Crystal & Space group & System & Theory & Remark & Result \\
\hline
HfTi4C2N3 & I4mm & Zr substituting for Hf, 1 in 5 & DFT-PBEsol & - & substitution energy 0.16 eV \\
(112̄0)-oriented TiV₃C₂P₂ surface & P3m1, #156 & 7.6 Å film & HSEsol & - & computed band gap 0.00 eV \\
W₂STe₃ & Pm, #6 & two-dimensional (2D) nanosheet, 1 layer & r2SCAN+D3(BJ) & - & cleavage energy 0.54 J/m^2 \\
Sr₅CaNi₃Si₉ & Amm2, #38 & - & DFT-PBEsol & - & formation energy from the elements -0.53 eV per atom \\
Sr₂IrAuIn₄ & Amm2, #38 & - & PET-OMat-S (machine-learned potential) & - & softest optical mode frequency at q = 0 (negative if unstable) 58.80 cm-1 \\
(110)-oriented Ti₅Ru₄Al surface & P4/mmm, #123 & 4.3 Å film & DFT-PBEsol & - & work function Φ 4.35 eV \\
Sn₂Si₂Ge₃ & Cm, #8 & point defect Sb_Si (site 2 of 4), 1 in 12 & optB88-vdW & doubtful: it includes the strain energy of another functional's geometry & substitution energy 0.41 eV \\
Cs2HgTe2 & Ibam & - & DFT-r2SCAN & doubtful & harmonic mean of the directional hole effective masses 1.299 m0 \\
TiMo₃Se₇Te & P1, #1 & - & DFT-r2SCAN & - & density of electronic states g(E) within roughly 0.4 eV on either side of the Fermi level 0.374 states/eV per atom \\
Y₄CuIn & P2₁/m, #11 & - & DFT-r2SCAN & - & a 5.303 Å; unit-cell edge length b 7.129 Å; c 8.693 Å \\
(101̄0)-oriented YPd₂Sn surface & P6₃/mmc, #194 & 3.9 Å film & DFT-PBEsol & - & work function Φ 3.70 eV \\
La₂Zn₅Al₃ & P4̄m2, #115 & neutral point defect V_La, 40-atom cell, from the pure elements & DFT (LDA) & doubtful: it includes the strain energy of another functional's geometry & formation energy 4.25 eV \\